We ran rev-vdW-DF2 on the band of the antisymmetric Si-O stretch of O bonded to two Si (one mode per cell) at the reacting site before the step O-SiMe3* + HfCl4 → O-HfCl3* + SiMe3Cl (earlier: SiMe3(NMe2) binds at O-H and loses NMe2 as HNMe2) on α-cristobalite SiO2(101) surface with 4.9 single silanol groups per nm² (1.6 nm² cell) and found that its mean length of the stretching bonds is 1.640 Å.

When the band of the Hf-O stretch of O bonded to Hf and three La (mixed with the La-O stretch of O bonded to Hf and three La; one mode per cell) at the reacting site before the step O-H* + O-HfCl3* → (O)2HfCl2* + HCl (earlier: HfCl4 binds at O-H and loses Cl as HCl) on hydroxylated hexagonal La2O3(0001), with 10.0 OH per nm² (1.2 nm² cell) is calculated with r2SCAN+rVV10 (remark: one of several forms of this termination), the mean length of the stretching bonds is 1.952 Å, the Cartesian force constant between the bond's two atoms (along the bond) is 15.9 eV/Å² and the share of the named motion in the band is 58 %.

When the band of the O-H stretch of OH bonded to two Hf (one mode per cell) at the reacting site before the step O-H* + (O)2HfCl2* → (O)3HfCl* + HCl (earlier: HfCl4 binds at O-H and loses Cl as HCl, then the grafted group loses Cl as HCl to another O-H; one surface proton had also moved) on hydroxylated monoclinic HfO2(001), with 7.6 bridging OH per nm² (1.1 nm² cell) is calculated with rev-vdW-DF2, the mean length of the stretching bonds is 0.971 Å.

We ran GGA-PBEsol on the band of the O-H stretch of hydrogen-bonded OH bonded to In and Zn (mixed with the O-H stretch of hydrogen-bonded OH bonded to two Zn; one mode per cell) at the reacting site before the step O-H* + O-SiH2(NEt2)* → (O)2SiH2* + HNEt2 (earlier: SiH2(NEt2)2 binds at O-H and loses NEt2 as HNEt2) on a-InGaZnO4 terminated by OH at an areal density of 6.9 nm⁻² (1.2 nm² cell) (remark: one small patch, and a learned potential made the glass) and found that its mean length of the stretching bonds is 0.987 Å.

When the band of the symmetric C-H stretch of CH3 bonded to Si (3 modes per cell) at the reacting site after the step O-H* + SiMe3(NMe2) → O-SiMe3* + HNMe2 on hydroxylated α-Al2O3(1-102) slab bearing 4.1 terminal and 4.1 bridged OH per square nanometer of surface (1.2 nm² cell) is calculated with GGA-PBEsol (remark: the product may have lower forms), the mean length of the stretching bonds is 1.106 Å.

We ran rev-vdW-DF2 on the band of the antisymmetric Mo-C stretch of C bonded to three Mo and O (mixed with the skeletal bend at C bonded to three Mo and O; one mode per cell) at the reacting site after the step CoCp(CO)2 → Co(C5H5)(CO)* + CO* on bare (110)-oriented Mo (1.1 nm² cell) (remark: the product may have lower forms) and found that its mean length of the stretching bonds is 2.307 Å.

We ran r2SCAN+rVV10 on the band of the Si-H stretch of SiH bonded to three Si (5 modes per cell) at the reacting site before the step Si-H* + MoOCl4 → Si-MoOCl3* + HCl on Si(100)-(2×1)-H phase with all dimers doubly occupied as H–Si–Si–H (1.2 nm² cell) and found that its mean length of the stretching bonds is 1.493 Å and its Cartesian force constant between the bond's two atoms (along the bond) is 16.1 eV/Å².

We ran r2SCAN+rVV10 on the band of the Ru-C stretch of CH bonded to two C and Ru (one mode per cell) at the reacting site after the step RuCp2 → C10H9Ru* + H* (RuCp2 dissociates at a C-H bond of a ring) on bare (0001)-oriented Ru (1.0 nm² cell) (remark: the product may have lower forms) and found that its mean length of the stretching bonds is 2.187 Å, its Cartesian force constant between the bond's two atoms (along the bond) is 5.9 eV/Å² and its share of the named motion in the band is 80 %.

We ran HSE06-D3(BJ) on the band of the C-H stretch of CH3 bonded to N (the 5th highest in wavenumber of 6 such; one mode per cell) at the reacting site after the step Hf(NMe2)4 → Hf(NMe2)3* + NMe2* on bare AlN(10-10) (0.9 nm² cell) (remark: the product may have lower forms) and found that its mean length of the stretching bonds is 1.104 Å.

When the band of the antisymmetric Si-N stretch of NH bonded to two Si (one mode per cell) at the reacting site after the step Ru(dmbd)(CO)3 → Ru(dmbd)(CO)2* + CO (dmbd = 2,3-dimethylbutadiene) on (0001) face of beta-Si3N4 carrying 6.0 NH2 sites and 6.0 NH sites per nm² (1.5 nm² cell) is calculated with r2SCAN+rVV10 (remark: the product may have lower forms), the mean length of the stretching bonds is 1.710 Å, the Cartesian force constant between the bond's two atoms (along the bond) is 20.4 eV/Å² and the share of the named motion in the band is 46 %.

We ran GGA-PBEsol on the band of the Ge-H stretch of GeH bonded to three Ge (one mode per cell) at the reacting site after the step SiH4(g) → SiH3* + H* (at the two atoms of one dimer (bare Ge and bare Ge)) on otherwise Cl-passivated Ge(001)-(2×1) surface (2.6 nm² cell) (remark: the product may have lower forms) and found that its mean length of the stretching bonds is 1.542 Å.